[r²SCAN] rhombohedral W3NiP4 (space group No. 160), spin polarization neglected: formation energy = -0.37 eV/atom